DFT results

Compound; Space group; Case; Functional; Remark; Result
LaNi3Cu2; No. 191; -; WC; -; density of states within about 0.4 eV of the Fermi energy 0.706 states/eV per atom
Rh5PtAu2Zn4; No. 139; -; HISS; -; "density of states within about 0.4 eV of the Fermi energy 0.472 states/eV per atom; excess enthalpy over a mechanical mixture of P4/mmm Pt3AuZn2 and P4/mmm Rh3AuZn2 3.814 meV atom⁻¹"
WAl5; No. 167; -; MS1; -; density of states within about 0.4 eV of the Fermi energy 0.264 states/eV per atom
Ag2SeS; Cm; -; AM05; -; "density of states within about 0.4 eV of the Fermi energy 0.362 states/eV per atom; excess enthalpy over a mechanical mixture of C2/m AgSe and C2/m AgS 0.707 meV atom⁻¹"
CuMoO4-III; No. 2; biaxially strained by -1.5% in the (010) plane; PBEsol; "not the ground state; doubtful: two programs disagree under PBEsol"; density of states within about 0.4 eV of the Fermi energy 0.248 states/eV per atom
MgZn3Zr4Rh4; No. 107; -; LDA; -; density of states within about 0.4 eV of the Fermi energy 0.641 states/eV per atom
ordered W0.75Mo1.25Ta; No. 44; -; r2SCAN; -; "density of states within about 0.4 eV of the Fermi energy 0.489 states/eV per atom; highest Γ-point phonon frequency of the simulation cell 238.6 cm-1; excess enthalpy over a mechanical mixture of Fm-3m WMo3 and Fm-3m WTa3 -103.1 meV atom⁻¹"
Sn3TiS7Te; No. 156; -; LDA; -; density of states within about 0.4 eV of the Fermi energy 0.216 states/eV per atom